Calculated properties

Within r2SCAN+rVV10, HgZnTe2 in Cm is found to have a vibrational free energy at 50 K of 17 meV/atom, a vibrational free energy at 100 K of 8 meV/atom, a vibrational free energy at 200 K of -24 meV/atom, a vibrational free energy at 298 K of -68 meV/atom, a vibrational free energy at 600 K of -247 meV/atom and a vibrational free energy at 1000 K of -544 meV/atom. KAl2(PO4)2F·4H2O in Pba2 was studied in r2SCAN+rVV10, where its vibrational free energy at 50 K equals 160 meV/atom, its vibrational free energy at 100 K equals 159 meV/atom, its vibrational free energy at 200 K equals 154 meV/atom, its vibrational free energy at 298 K equals 144 meV/atom, its vibrational free energy at 600 K equals 87 meV/atom and its vibrational free energy at 1000 K equals -33 meV/atom. C8H4CuN4NiS4 in P42/mmc was studied in r2SCAN+rVV10, where its vibrational free energy at 50 K equals 152 meV/atom, its vibrational free energy at 100 K equals 150 meV/atom, its vibrational free energy at 200 K equals 143 meV/atom, its vibrational free energy at 298 K equals 131 meV/atom, its vibrational free energy at 600 K equals 69 meV/atom and its vibrational free energy at 1000 K equals -55 meV/atom. Within r²SCAN, Y2GeO5 in Pnma is found to have a vibrational free energy at 50 K of 67 meV/atom, a vibrational free energy at 100 K of 66 meV/atom, a vibrational free energy at 200 K of 58 meV/atom, a vibrational free energy at 298 K of 43 meV/atom, a vibrational free energy at 600 K of -40 meV/atom and a vibrational free energy at 1000 K of -206 meV/atom. CuMg2InSe4 in Cm was studied in r2SCAN+rVV10, where its vibrational free energy at 50 K equals 29 meV/atom, its vibrational free energy at 100 K equals 24 meV/atom, its vibrational free energy at 200 K equals 2 meV/atom, its vibrational free energy at 298 K equals -31 meV/atom, its vibrational free energy at 600 K equals -175 meV/atom and its vibrational free energy at 1000 K equals -424 meV/atom. Within r2SCAN+rVV10, HfGeS4 in Cmc21 is found to have a vibrational free energy at 50 K of 42 meV/atom, a vibrational free energy at 100 K of 39 meV/atom, a vibrational free energy at 200 K of 24 meV/atom, a vibrational free energy at 298 K of 0.0 meV/atom, a vibrational free energy at 600 K of -116 meV/atom and a vibrational free energy at 1000 K of -328 meV/atom. CoSmGe2 in Cmcm was studied in r²SCAN, where its vibrational free energy at 50 K equals 29 meV/atom, its vibrational free energy at 100 K equals 25 meV/atom, its vibrational free energy at 200 K equals 5 meV/atom, its vibrational free energy at 298 K equals -26 meV/atom, its vibrational free energy at 600 K equals -164 meV/atom and its vibrational free energy at 1000 K equals -406 meV/atom. Within r²SCAN, Na2BaMgP2O8 in P-3 is found to have a vibrational free energy at 50 K of 79 meV/atom, a vibrational free energy at 100 K of 78 meV/atom, a vibrational free energy at 200 K of 68 meV/atom, a vibrational free energy at 298 K of 51 meV/atom, a vibrational free energy at 600 K of -34 meV/atom and a vibrational free energy at 1000 K of -200 meV/atom.